MgNi2In [P4/mmm, no. 123], substitutional lithium impurity at the magnesium site (Li_Mg), site fraction 1/8
functional: optB88-vdW
remark: doubtful: it includes the strain energy of another functional's geometry
substitutional energy: 0.32 eV

A15 Nb3Si [Pm-3n, no. 223], substitutional arsenic impurity at the silicon site (As_Si), site fraction 1/8
functional: SevenNet-l3i5 (machine-learned potential)
substitutional energy: -0.01 eV

LaTi2O6 [I-42m, no. 121], substitutional strontium impurity at the lanthanum site (Sr_La), site fraction 1/4
functional: PET-MAD-S 1.6 (machine-learned potential)
substitutional energy: 3.74 eV

K2AuAgO4 [Pm, no. 6], substitutional mercury impurity at the silver site (Hg_Ag), site fraction 1/4
functional: MACE-MPA-0 (machine-learned potential)
substitutional energy: 0.31 eV

Hf3Zr3NbN7 [Cm, no. 8], substitutional oxygen impurity at the nitrogen site (O_N) (site 5 of 7), site fraction 1/21
functional: DFT-HSE06
substitutional energy: -0.84 eV

Pd4Ni4Ge5Si3 [Pm, no. 6], substitutional aluminum impurity at the nickel site (Al_Ni) (next to 5 Ge, 3 Ni, 1 Pd and 1 Si), site fraction 1/8
functional: DFT-PBEsol
substitutional energy: 1.46 eV

Na4UO5 [I4/m, no. 87], substitutional niobium impurity at the uranium site (Nb_U), site fraction 1/4
functional: DFT-PBEsol
substitutional energy: 4.37 eV

Ca3Al3Si2NbO14 [P321], Pb substituting for Al, 1 in 6
functional: PET-OMat-S (machine-learned potential)
substitutional energy: 6.50 eV

TiW7 [P-4m2, no. 115], substitutional niobium impurity at the titanium site (Nb_Ti), site fraction 1/4
functional: DFT-HSE06
substitutional energy: 0.02 eV

Y2Hf3Zn2 [R3m, no. 160], substitutional gallium impurity at the zinc site (Ga_Zn) (next to 4 Hf, 4 Y and 3 Zn), site fraction 1/8
functional: SevenNet-l3i5 (machine-learned potential)
substitutional energy: -0.59 eV

delafossite AgInO2 [R-3m, no. 166], substitutional yttrium impurity at the indium site (Y_In), site fraction 1/7
functional: DFT (LDA)
remark: doubtful: it includes the strain energy of another functional's geometry
substitutional energy: -4.68 eV

Sr3Mg2Cu2As4 [P-3m1], In substituting for Mg, 1 in 8
functional: DFT-HSE06
remark: doubtful: it includes the strain energy of another functional's geometry
substitutional energy: 1.93 eV